DFT results

Formula  Symmetry  Case  Theory  Remark  Result
a-InGaZnO (In:Ga:Zn = 1:4:1)  -  Ga atom (bonded to 5 O at 1.90 to 1.99 Å), pristine structure from quench run 2  r2SCAN with semicore states  such values missed their lab check; a learned potential made the glass  ⁷¹Ga QCC (C_Q) 22.6 MHz
single Ir adatom at a square-microfacet (A-type) step on the Co(0001) surface  -  -  RPBE  -  total-energy difference, adatom at the base of the step minus adatom on the terrace -0.995 eV
wz-GaN with a cation-site B concentration of 12.5%  -  fully relaxed, one Ga42B6N48 SQS, lowest unconstrained polarization switching pathway found for 48 f.u.  GGA-PBEsol  not checked against measurements  ferroelectric switching barrier 104.9 meV per formula unit
rock-salt LuBi  Fm-3m  relaxed using the r2SCAN functional  PBEsol + Boltzmann transport with a constant relaxation time  the same calculation in r2SCAN missed its lab check on Hall coefficients for a constant mean free path; without dispersion, so weakly bound layers or chains may lie too far apart; the mean Hall coefficient's sign depends on the scattering that is assumed  initial slope dρ_H/dB of the ordinary Hall resistivity at 295 K (negative if electron-like) 10.8 ×10⁻¹⁰ m³/C
(101) surface of α-cristobalite SiO2 with a single-silanol density of 4.9 nm⁻²  -  Si atom (in C3H9NSi; bonded to N and C, and to O of the surface) of the adsorbed product of the step O-SiMe2(NMe2)* + H → O-SiMe(NMe2)* + CH4 (earlier: SiMe2(NMe2)2 binds at O-H and loses NMe2 as HNMe2), adsorbate coverage of 0.61 per nm²  HSE06 ΔSCF on r2SCAN+rVV10 geometries  not checked against measurements; the product may have lower forms  Si 2p3/2 binding energy shift with respect to Si bound to 2 N and 2 C in gas-phase bis(dimethylamino)dimethylsilane 1.13 eV
rutile SnO2  P42/mnm  ruthenium atom occupying a tin lattice site, ground-state configuration in each charge state  r²SCAN  the supercell may bias an open shell's anisotropy; not checked against measurements  lowest principal elastic dipole moment at charge 0 (positive sign: defect expands the lattice) -5.5 eV; middle principal value of the elastic dipole tensor Pij at q = 0 (positive = expands the crystal) -5.5 eV; largest principal value of the elastic dipole tensor in charge state 0 (positive for lattice expansion) -4.1 eV
hexagonal wurtzite GaN containing scandium on 16.7% of cation sites, arranged as whole columns along [0001]  -  no external stress, supercell composition Ga40Sc8N48, one polar domain  LDA  not checked against measurements  elastic stiffness constant C11 320 GPa; elastic stiffness constant C12 147 GPa; elastic stiffness constant C13 117 GPa; elastic stiffness constant C33 323 GPa; elastic stiffness constant C44 84 GPa
gas-phase formation of W(C2H5)Cl5 and Zn(C2H5)Cl from WCl6 and Zn(C2H5)2 via ligand exchange  -  -  ωB97X-D3(BJ)  -  298 K reaction entropy at 1 bar 16.8 J/(mol K); zero-point energy difference (products minus reactants) 2.5 kJ mol⁻¹